Computed values

formula & symmetry & case & functional & remark & result \\
\hline
antipolar Pbca-Hf0.5Zr0.5O2 with 3.12% of the host cations replaced by strontium and 1.56% of the oxygen sites left vacant to compensate & - & Zr16Hf15SrO63 SQS supercell, one configuration, matched to the polar phase's (111) plane at +2% biaxial strain, own lowest-energy orientation & HSE06 on r2SCAN+rVV10 geometries & not checked against measurements & ΔE relative to the polar Pca2_1 film -2.2 meV per formula unit \\
hafnium zirconate & Pc & (Ta_Hf + V_O) complex, polar orthorhombic phase, Hf and Zr in alternate (001) planes, charge -2, spin 1/2, on the O site with 1 Hf and 2 Zr at a mean 2.11 Å, about C1 symmetry, nucleus: O with 2 Hf at 2.13 to 2.24 Å and 2 Zr at 2.16 to 2.24 Å, 5.15 Å from the atom with the most spin & r2SCAN on HSE06 geometries & - & oxygen-17 quadrupole coupling constant (QCC) -1.39 MHz; N↑ − N↓ in the atom's Voronoi cell 0.009 electrons \\
gaseous MoO2(acac)2 & - & name: bis(acetylacetonato)dioxomolybdenum & binary-encounter-Bethe (BEB) theory on G0W0 levels//ωB97X-D3(BJ) & not checked against measurements & electron-impact ionisation rate coefficient for Maxwellian electrons at kT = 2 eV 8.3e-16 m³/s; electron-impact ionisation rate coefficient for Maxwellian electrons at kT = 3 eV 6.8e-15 m³/s; electron-impact ionisation rate coefficient for Maxwellian electrons at kT = 5 eV 4.6e-14 m³/s; electron-impact ionisation rate coefficient for Maxwellian electrons at kT = 10 eV 2.5e-13 m³/s \\
aqueous [V(C2H5NO2)(OH)(H2O)4]²⁺ & - & octahedral, triplet, ligand bound by 1 carboxyl O, protonated at amine N; ligand, in any protonation state: glycinate & B3LYP-D4/C-PCM with no outer waters & - & V–O(carboxyl) bond length 1.991 Å; d(V–OH) 1.829 Å; r_min(V–O_water) 2.092 Å; max. vanadium–water bond length r(V–O_w) 2.120 Å \\
RuCp2 adsorbed on hydroxylated tetragonal SrTiO3(001), SrO-ended, with 3.3 OH that bridge two Sr and 3.3 lattice OH per nm² & - & intact molecule, surface coverage 0.83 nm^-2 & r2SCAN+rVV10 & not checked against measurements; the real surface's reconstruction is left out; the surface is metastable, as it has a lower form & ΔE_ads (negative means binding) -0.82 eV \\
tetragonal ditantalum silicide & I4/mcm & isolated 1.76 nm thick (101) slab, 27-atomic-layer slab, Ta-terminated on both sides, unrelaxed spacing of 0.34 Å to the subsurface Si layer, T = 300 K, transport along [1-1-1], projected onto atomic spheres & r2SCAN & - & ballistic conductance projected onto layer 7 from the top (Ta), normalised to the total 5.5 %; ballistic conductance projected onto layer 8 from the top (Si), normalised to the total 0.2 %; ballistic conductance projected onto layer 9 from the top (Ta), normalised to the total 4.3 %; ballistic conductance projected onto layer 10 from the top (Ta), normalised to the total 3.8 %; ballistic conductance projected onto layer 11 from the top (Si), normalised to the total 0.2 %; ballistic conductance projected onto layer 12 from the top (Ta), normalised to the total 4.3 % \\
polar dissociation of an isolated Cr(C2H4)(CO)4 molecule to Cr(C2H4)(CO)3⁻ and CO⁺ by electron impact & - & - & r2SCAN-D4//ωB97X-D3(BJ) & not checked against measurements; the double hybrid and the other functionals disagree & thermochemical onset at 0 K 13.79 eV \\
extra antimony atom in sp² amorphous BN & - & ensemble mean over amorphous models, lowest-energy site in each & PBEsol on r2SCAN geometries & not checked against measurements; the glass is a bond-switching model; the guest binds to a flaw of the glass in some cells; an electronic state is unsure & trap level E_t − E_v (0/1−) 1.18 eV \\
orthorhombic (Pca2_1) ZrO2(001) ferroelectric capacitor with W(110) electrodes at zero bias & - & 8 cation planes thick, bcc W strained to fit the film, abrupt single-domain model, polarization counted from cubic fluorite, with 1/2 O added and 1/2 H added for each outermost cation at its top interface, polarized away from the top interface & LDA on r2SCAN+rVV10 geometries & the same calculation in HSE06 missed its lab check & electron Schottky barrier height with polarization pointing away from the interface 1.13 eV; n-type SBH (polarization into the interface) 1.56 eV; hole Schottky barrier height with polarization pointing away from the interface 2.66 eV; hole Schottky barrier height with polarization pointing toward the interface 2.24 eV \\
monoclinic hafnium dioxide & - & (Ba_Hf + S_O) complex, charge -1, spin 1/2, on the O site with 3 Hf at a mean 2.08 Å, about C1 symmetry, nucleus: Hf with 7 O at 2.05 to 2.24 Å and 1 S at 2.71 Å, 2.71 Å from the atom with the most spin & PBEsol on HSE06 geometries & this charge is never the stable one & N↑ − N↓ in the atom's Voronoi cell -0.004 electrons \\
amorphous In-Ga-Zn-O (In:Ga:Zn = 1:3:6) & - & Zn atom (bonded to 4 O; 2.81 Å from the defect) at an O vacancy holding one H (charge +1; as H on metal; the missing O was bonded to 1 Ga and 3 Zn; nearest metals Ga at 1.8 Å, Zn at 2.0 Å, Zn at 2.3 Å, Zn at 2.8 Å and Ga at 3.4 Å) & r2SCAN & such values missed their lab check; a learned potential made the glass & zinc-67 quadrupolar coupling C_Q 29.7 MHz; asymmetry parameter of the nuclear quadrupole interaction 0.46 \\
gaseous GeMe3(NCO) & - & name: (isocyanato)trimethylgermane & binary-encounter-Bethe (BEB) theory on G0W0 levels//ωB97X-D3(BJ) & not checked against measurements & total electron-impact ionization cross section Q_ion(100 eV) 17.0 Å²; total electron-impact ionization cross section Q_ion(200 eV) 13.5 Å²; total electron-impact ionization cross section Q_ion(500 eV) 7.96 Å²; total electron-impact ionization cross section Q_ion(1000 eV) 4.83 Å² \\